Calculated properties

When LiLa6Sb in Fm-3m is calculated with DFT-PBEsol, the net magnetic moment is 0.00 μB per atom. We ran DFT-r2SCAN on Pd₂CuH₂ in No. 139 and found that its density is 9.83 g/cm³, its energy above competing phases is 18 meV/atom and its states at Fermi level is 0.18 per eV per atom. We ran r2SCAN+rVV10, from the optical spectrum on Cs₄PtAu₃ in No. 164 and found that its plasma energy of the free electrons is 3.12 eV. When Sc₂TcPt in No. 225 is calculated with DFT-PBEsol, the net magnetic moment is 0.00 μB per atom. We ran r2SCAN+rVV10 on BiHgSbS₄ in No. 8 and found that its net magnetic moment is 0.00 μB per atom. When AlSnF₅ in No. 4 is calculated with DFT-HSE06, the calculated least direct gap is 5.55 eV and the calculated band gap with spin-orbit coupling is 5.44 eV. We ran r2SCAN+rVV10 on Ag3TeCl in R3 and found that its volume is 23.7 Å³ per atom. When LaTh2BiSb2 in P-3m1 is calculated with DFT-r2SCAN, the volume is 33.8 Å³ per atom. We ran r2SCAN+rVV10 on CaBiI in P21/m and found that its density is 6.40 g/cm³, its energy above competing phases is 31 meV/atom and its states at Fermi level is 0.08 per eV per atom. We ran DFT-r2SCAN on ordered Na₂.₇₅Li₀.₂₅PO₄ in No. 114 and found that its static dielectric constant is 6.4. We ran DFT-r2SCAN on ZrNi2Ga5 in I4/mmm and found that its density is 7.98 g/cm³, its energy above competing phases is 40 meV/atom, its cohesive energy is 4.12 eV/atom and its states at Fermi level is 0.31 per eV per atom. When BiAuI2Br2 in C2/m is calculated with DFT-r2SCAN, the volume is 39.3 Å³ per atom. When ReP₃ in No. 62 is calculated with DFT-HSE06, the calculated band gap is 0.55 eV. We ran DFT-r2SCAN on YRh3H in Pm-3m and found that its phonon-limited resistivity at 300 K along the best direction in r2SCAN is 18.73 μΩ cm. We ran DFT-r2SCAN on AgScS₂ in No. 227 and found that its net magnetic moment is 0.00 μB per atom. We ran DFT-r2SCAN on Th₃Al₂Si₃H in No. 189 and found that its density is 7.33 g/cm³, its energy above competing phases is -18 meV/atom, its cohesive energy is 5.24 eV/atom and its states at Fermi level is 0.59 per eV per atom.